[r²SCAN] Rh3AuGe4 (space group Pm): small-sphere absorption in water over the 400–700 nm range = 11 μm²/μm³, small-sphere absorption in water over the 700–1350 nm range = 3.8 μm²/μm³
[r²SCAN] Ni3Ge (space group No. 59): small-sphere absorption in water over the 400–700 nm range = 22 μm²/μm³, small-sphere absorption in water over the 700–1350 nm range = 5.0 μm²/μm³
[r²SCAN] Ti4N (space group Pm-3m): small-sphere absorption in water over the 400–700 nm range = 13 μm²/μm³, small-sphere absorption in water over the 700–1350 nm range = 5.5 μm²/μm³
[r²SCAN] GaZn2AgSe4 (space group No. 6): small-sphere absorption in water over the 400–700 nm range = 2.9 μm²/μm³, small-sphere absorption in water over the 700–1350 nm range = 0.86 μm²/μm³
[r²SCAN] Sc8Si3AsTe4 (space group R-3m): small-sphere absorption in water over the 400–700 nm range = 15 μm²/μm³, small-sphere absorption in water over the 700–1350 nm range = 4.5 μm²/μm³
[r²SCAN] PdMnSc2 (space group No. 123): small-sphere absorption in water over the 400–700 nm range = 26 μm²/μm³, small-sphere absorption in water over the 700–1350 nm range = 7.1 μm²/μm³
[r²SCAN] Zn5PdY2 (space group No. 63): small-sphere absorption in water over the 400–700 nm range = 26 μm²/μm³, small-sphere absorption in water over the 700–1350 nm range = 3.2 μm²/μm³
[r²SCAN] Sn2Pt3Pd3 (space group No. 47): small-sphere absorption in water over the 400–700 nm range = 11 μm²/μm³, small-sphere absorption in water over the 700–1350 nm range = 2.2 μm²/μm³
[r²SCAN] LaNi4Zn (space group Cmmm): small-sphere absorption in water over the 400–700 nm range = 18 μm²/μm³, small-sphere absorption in water over the 700–1350 nm range = 4.1 μm²/μm³
[r²SCAN] ZrNi2Au (space group I-4m2): small-sphere absorption in water over the 400–700 nm range = 7.9 μm²/μm³, small-sphere absorption in water over the 700–1350 nm range = 3.1 μm²/μm³
[r²SCAN] Ni15TaGe4 (space group No. 123): small-sphere absorption in water over the 400–700 nm range = 15 μm²/μm³, small-sphere absorption in water over the 700–1350 nm range = 2.4 μm²/μm³
[r²SCAN] TaTiC (space group No. 156): small-sphere absorption in water over the 400–700 nm range = 12 μm²/μm³, small-sphere absorption in water over the 700–1350 nm range = 5.3 μm²/μm³
[r²SCAN] Al5Rh6Sc (space group No. 65): small-sphere absorption in water over the 400–700 nm range = 16 μm²/μm³, small-sphere absorption in water over the 700–1350 nm range = 6.0 μm²/μm³
[r²SCAN] AlZnPdRh (space group No. 99): small-sphere absorption in water over the 400–700 nm range = 22 μm²/μm³, small-sphere absorption in water over the 700–1350 nm range = 7.0 μm²/μm³
[r²SCAN] Ti6As2O (space group No. 12): small-sphere absorption in water over the 400–700 nm range = 15 μm²/μm³, small-sphere absorption in water over the 700–1350 nm range = 4.8 μm²/μm³
[r²SCAN] Sc4Ru3Au (space group P4/mmm): small-sphere absorption in water over the 400–700 nm range = 17 μm²/μm³, small-sphere absorption in water over the 700–1350 nm range = 6.2 μm²/μm³
[r²SCAN] SnInHf4B2 (space group No. 187): small-sphere absorption in water over the 400–700 nm range = 16 μm²/μm³, small-sphere absorption in water over the 700–1350 nm range = 5.9 μm²/μm³
[r²SCAN] Cu3BaS3 (space group No. 148): small-sphere absorption in water over the 400–700 nm range = 6.5 μm²/μm³, small-sphere absorption in water over the 700–1350 nm range = 14 μm²/μm³
[r²SCAN] Nb10Ge6P (space group No. 162): small-sphere absorption in water over the 400–700 nm range = 14 μm²/μm³, small-sphere absorption in water over the 700–1350 nm range = 4.2 μm²/μm³
[r²SCAN] Nb3ZrCa4N8 (space group No. 166): small-sphere absorption in water over the 400–700 nm range = 9.2 μm²/μm³, small-sphere absorption in water over the 700–1350 nm range = 22 μm²/μm³
[r²SCAN] GaVTi2C (space group No. 123): small-sphere absorption in water over the 400–700 nm range = 11 μm²/μm³, small-sphere absorption in water over the 700–1350 nm range = 4.0 μm²/μm³
[r²SCAN] Pd6FeY (space group No. 123): small-sphere absorption in water over the 400–700 nm range = 11 μm²/μm³, small-sphere absorption in water over the 700–1350 nm range = 4.8 μm²/μm³
[r²SCAN] In3PdSr2 (space group No. 194): small-sphere absorption in water over the 400–700 nm range = 20 μm²/μm³, small-sphere absorption in water over the 700–1350 nm range = 6.4 μm²/μm³
[r²SCAN] LiCa2Pt4Si3 (space group P-4m2): small-sphere absorption in water over the 400–700 nm range = 26 μm²/μm³, small-sphere absorption in water over the 700–1350 nm range = 6.3 μm²/μm³
[r²SCAN+rVV10] In2TiTa2Se6 (space group C2/m): small-sphere absorption in water over the 400–700 nm range = 16 μm²/μm³, small-sphere absorption in water over the 700–1350 nm range = 5.9 μm²/μm³
[r²SCAN] Ga2PtSr (space group No. 63): small-sphere absorption in water over the 400–700 nm range = 25 μm²/μm³, small-sphere absorption in water over the 700–1350 nm range = 5.9 μm²/μm³
[r²SCAN] AlPd4Ti (space group No. 12): small-sphere absorption in water over the 400–700 nm range = 13 μm²/μm³, small-sphere absorption in water over the 700–1350 nm range = 5.7 μm²/μm³
[r²SCAN] Ga4Pt2MgCa (space group No. 38): small-sphere absorption in water over the 400–700 nm range = 19 μm²/μm³, small-sphere absorption in water over the 700–1350 nm range = 5.0 μm²/μm³
[r²SCAN] Ru12Ca2P7 (space group No. 174): small-sphere absorption in water over the 400–700 nm range = 13 μm²/μm³, small-sphere absorption in water over the 700–1350 nm range = 4.2 μm²/μm³
[r²SCAN] Ir5Ta4 (space group No. 139): small-sphere absorption in water over the 400–700 nm range = 7.2 μm²/μm³, small-sphere absorption in water over the 700–1350 nm range = 3.4 μm²/μm³
[r²SCAN] Pd6Ca2B (space group No. 225): small-sphere absorption in water over the 400–700 nm range = 17 μm²/μm³, small-sphere absorption in water over the 700–1350 nm range = 3.8 μm²/μm³
[r²SCAN] Sc4MgPd5 (space group P4/mmm): small-sphere absorption in water over the 400–700 nm range = 32 μm²/μm³, small-sphere absorption in water over the 700–1350 nm range = 5.6 μm²/μm³